gas-phase abstraction pathway from Ti(CH3)Cl3 + NH2 to Ti(CH2)Cl3 + NH3 by ωB97X-D3(BJ) => Hirshfeld charge on the Ti in the first product 0.43 e, N-H distance (new bond in the second product) 1.01 Å, N-H Mayer bond order (new bond in the second product) 1.00, Hirshfeld charge on the N in the second product -0.33 e